Computed values

compound; symmetry; functional; log moment slope with log volume; hydrostatic bulk modulus [GPa]
tetragonal Ga3Co2Fe; P4/mmm, No. 123; r2SCAN meta-GGA; 2.22; 153
Y2FeSn6; Cmmm; r2SCAN meta-GGA; 0.77; 64.0
monoclinic Mg7La4Ge6; C2/m, No. 12; r2SCAN meta-GGA; 1.22; 60.8
tetragonal Fe4ZrP2; P42/mnm, No. 136; r2SCAN meta-GGA; 1.24; 154